{"formula": "monoclinic Al2 Ca3 In4", "sg": "C2/m", "xc": "r²SCAN", "shortest In–Al bond length [Å]": 2.77, "shortest Ca–In bond length [Å]": 3.17}
{"formula": "Dy3Cu4Si4", "sg": "Immm", "xc": "r²SCAN", "shortest Si–Si distance [Å]": 2.40, "shortest Cu–Si bond length [Å]": 2.44, "shortest Dy–Si bond length [Å]": 2.91, "shortest Dy–Cu bond length [Å]": 2.93}
{"formula": "monoclinic Ce1 Cs1 Ga1 Se4", "sg": "P2_1/m", "xc": "r²SCAN+rVV10", "shortest Ga–Se bond length [Å]": 2.36, "shortest Ce–Se bond length [Å]": 2.84, "shortest Cs–Se bond length [Å]": 3.46}
{"formula": "tetragonal Al1 Pd9 Ta2", "sg": "P4/mmm", "xc": "r²SCAN", "shortest Ta–Pd bond length [Å]": 2.70, "shortest Pd–Pd distance [Å]": 2.75, "shortest Pd–Al bond length [Å]": 2.77}
{"formula": "tetragonal In6 Rh1", "sg": "P4/mmm", "xc": "r²SCAN", "shortest Rh–In bond length [Å]": 2.76, "shortest In–In distance [Å]": 3.08}
{"formula": "rhombohedral Ba3 La1 Lu1 S6", "sg": "R-3c", "xc": "r²SCAN+rVV10", "shortest Lu–S bond length [Å]": 2.66, "shortest La–S bond length [Å]": 2.89, "shortest Ba–S bond length [Å]": 3.17}
{"formula": "Ni2Al5", "sg": "C2/c", "xc": "r²SCAN", "shortest Ni–Al bond length [Å]": 2.35}
{"formula": "MnCoZn", "sg": "P3m1", "xc": "r²SCAN", "shortest Co–Zn bond length [Å]": 2.52, "shortest Mn–Co bond length [Å]": 2.52}
{"formula": "orthorhombic Co1 La2 S1", "sg": "Cmcm", "xc": "r²SCAN+rVV10", "shortest Co–Co distance [Å]": 2.28, "shortest La–S bond length [Å]": 2.90, "shortest La–Co bond length [Å]": 2.98}
{"formula": "Zr3PtAu2Al3", "sg": "P-62m", "xc": "r²SCAN", "shortest Au–Al bond length [Å]": 2.62, "shortest Pt–Al bond length [Å]": 2.64, "shortest Zr–Pt bond length [Å]": 2.79}
{"formula": "cubic Ag1 Rh2 S4", "sg": "Fd-3m", "xc": "r²SCAN", "shortest Rh–S bond length [Å]": 2.37, "shortest Ag–S bond length [Å]": 2.46}
{"formula": "monoclinic Al3 Sc6 Zn1", "sg": "P2_1/m", "xc": "r²SCAN", "shortest Sc–Zn bond length [Å]": 2.76, "shortest Sc–Al bond length [Å]": 2.86}
{"formula": "orthorhombic Cl6 Ir2 K1 O2", "sg": "Immm", "xc": "r²SCAN+rVV10", "shortest Ir–O bond length [Å]": 1.85, "shortest Ir–Cl bond length [Å]": 2.32, "shortest K–Cl bond length [Å]": 3.11}
{"formula": "monoclinic Br2 Ce2 Cl3", "sg": "C2/m", "xc": "r²SCAN+U", "shortest Ce–Cl bond length [Å]": 2.94, "shortest Ce–Br bond length [Å]": 3.18}
{"formula": "tetragonal Ho1 Sb1 Zr1", "sg": "I4/mmm", "xc": "r²SCAN+rVV10", "shortest Zr–Zr distance [Å]": 3.00, "shortest Zr–Sb bond length [Å]": 3.06, "shortest Ho–Sb bond length [Å]": 3.08}
{"formula": "tetragonal Ag4 F10 Te1", "sg": "I4/m", "xc": "r²SCAN", "shortest Te–F bond length [Å]": 2.19, "shortest Ag–F bond length [Å]": 2.30}
{"formula": "Gd2YNiPt2Sn3", "sg": "Amm2", "xc": "r²SCAN", "shortest Ni–Sn bond length [Å]": 2.70, "shortest Pt–Sn bond length [Å]": 2.87, "shortest Y–Pt bond length [Å]": 3.00, "shortest Gd–Pt bond length [Å]": 3.01}
{"formula": "Mg6PdAu2", "sg": "P-3m1", "xc": "r²SCAN", "shortest Mg–Pd bond length [Å]": 2.60, "shortest Mg–Au bond length [Å]": 2.74}
{"formula": "monoclinic Cl6 Cs1 In2 K3", "sg": "C2/m", "xc": "r²SCAN+rVV10", "shortest In–Cl bond length [Å]": 2.98, "shortest K–Cl bond length [Å]": 3.03, "shortest Cs–Cl bond length [Å]": 3.36}
{"formula": "monoclinic B8 S16", "sg": "P2_1/c", "xc": "r²SCAN+rVV10", "shortest B–S bond length [Å]": 1.80}
{"formula": "cubic As7 Ga8 N1", "sg": "F-43m", "xc": "r²SCAN", "shortest Ga–N bond length [Å]": 2.12, "shortest Ga–As bond length [Å]": 2.39}
{"formula": "orthorhombic Ag4 Ba3 Ca4", "sg": "Immm", "xc": "r²SCAN", "shortest Ca–Ag bond length [Å]": 3.14, "shortest Ba–Ag bond length [Å]": 3.52}
{"formula": "tetragonal Cu4 Mn1 Ti1 Zn2", "sg": "P4/mmm", "xc": "r²SCAN", "shortest Cu–Zn bond length [Å]": 2.56, "shortest Mn–Cu bond length [Å]": 2.56, "shortest Ti–Cu bond length [Å]": 2.56}
{"formula": "monoclinic Bi1 Br8 Na2 Sn1", "sg": "P2/m", "xc": "r²SCAN+rVV10", "shortest Sn–Br bond length [Å]": 2.72, "shortest Bi–Br bond length [Å]": 2.82, "shortest Na–Br bond length [Å]": 2.84}
{"formula": "LaNi2Ge", "sg": "Pmma", "xc": "r²SCAN", "shortest Ni–Ge bond length [Å]": 2.37, "shortest La–Ni bond length [Å]": 2.83}
{"formula": "rhombohedral Ba1 Ni2 Rh1", "sg": "R3m", "xc": "r²SCAN", "shortest Ni–Ni distance [Å]": 2.44, "shortest Ni–Rh bond length [Å]": 2.45, "shortest Ba–Ni bond length [Å]": 2.92}
{"formula": "lithiomarsturite (LiCa2Mn2Si5O14(OH))", "xc": "r²SCAN+U", "shortest H–O bond length [Å]": 1.05, "shortest Si–O bond length [Å]": 1.59, "shortest Li–O bond length [Å]": 1.93, "shortest Mn–O bond length [Å]": 2.08, "shortest Ca–O bond length [Å]": 2.30}
{"formula": "orthorhombic Au1 La1 Sr1 Te3", "sg": "Pnma", "xc": "r²SCAN+rVV10", "shortest Au–Te bond length [Å]": 2.74, "shortest La–Te bond length [Å]": 3.21, "shortest Sr–Te bond length [Å]": 3.37}
{"formula": "monoclinic Pb1 Rb2 Te4 U1", "sg": "P2/m", "xc": "r²SCAN+rVV10", "shortest U–Te bond length [Å]": 3.03, "shortest Pb–Te bond length [Å]": 3.24, "shortest Rb–Te bond length [Å]": 3.56}
{"formula": "monoclinic Cd2 H2 O6 S1", "sg": "C2/c", "xc": "r²SCAN", "shortest H–O bond length [Å]": 0.97, "shortest S–O bond length [Å]": 1.48, "shortest Cd–O bond length [Å]": 2.20}
{"formula": "orthorhombic Cd1 Cu1 O4 Sn1", "sg": "Imma", "xc": "r²SCAN", "shortest Cu–O bond length [Å]": 2.00, "shortest Sn–O bond length [Å]": 2.07, "shortest Cd–O bond length [Å]": 2.16}
{"formula": "trigonal Eu1 Mg5 Sb4", "sg": "P-3m1", "xc": "r²SCAN+rVV10", "shortest Mg–Sb bond length [Å]": 2.83, "shortest Eu–Sb bond length [Å]": 3.30}